huanghoite-(Ce) (BaCe(CO3)2F); r2SCAN+U; effective mass of electrons in the (001) plane 36 m_e
LiPtCl4 (C2/c); r2SCAN+rVV10; me* along b 9.7 m_e; electron effective mass at 18° from the c axis 20 m_e; me* at 18° from the (100) plane normal 40 m_e
C14H15NOS (Pc); r2SCAN+rVV10; me* along b 1.4 m_e; effective electron mass in the c direction 3.6 m_e; effective mass of electrons along the crystallographic a axis 22 m_e
FrKNaBi (P-3m1); r2SCAN+rVV10; effective mass of electrons in the (001) plane 0.089 m_e; effective electron mass in the c direction 0.14 m_e
ZnBeSe2 (Pmn21); r²SCAN; me* along b 0.24 m_e; effective mass of electrons along the crystallographic a axis 0.37 m_e; effective electron mass in the c direction 0.85 m_e
AlVSbO6 (P42nm); r2SCAN+U; effective mass of electrons in the (001) plane 3.6 m_e; effective electron mass in the c direction 19 m_e
C19H12ClF3O3 (P-1); r2SCAN+rVV10; electron mass 5° off the a-axis 6.5 m_e; effective electron mass at 23° to the b* axis 44 m_e
nickel(II) fluoride (Pbcn); r2SCAN+U; me* along b 4.1 m_e; effective mass of electrons along the crystallographic a axis 4.2 m_e; effective electron mass in the c direction 7.3 m_e